Simulation summary

compound	symmetry	functional	remark	E_form [eV per atom]
Mg5Zn	P-6m2, No. 187	MS0	doubtful: it includes the strain energy of another functional's geometry	0.01
InGaS3	P6_1, No. 169	LDA	doubtful: it includes the strain energy of another functional's geometry	-0.74
SrYAuSe2S	Pm, No. 6	r2SCAN	-	-1.72
Ag4PdSn	C2, No. 5	PBEsol	-	-0.12
Sr2P2O7	C2/m, No. 12	LDA	doubtful: it includes the strain energy of another functional's geometry	-3.02
Au2Ag7	P-31m, No. 162	PBEsol	-	-0.03
TiSi2C3	Imm2, No. 44	PET-OMat-S+D3(BJ) (machine-learned potential)	-	-0.11
RuIr2NiAl4	P4mm, No. 99	BLYP	doubtful: it includes the strain energy of another functional's geometry	-0.82
zircon-type LuVO4	I4_1/amd, No. 141	SCAN+rVV10	-	-3.33
Pd2Co2Ni2SiGe2	Pm, No. 6	PBEsol	-	-0.40
TiMnS4	P2/m, No. 10	LDA	doubtful: it includes the strain energy of another functional's geometry	-0.96
La4PdPt3P2As2O4	Fmm2, No. 42	HSE06	doubtful: it includes the strain energy of another functional's geometry	-2.06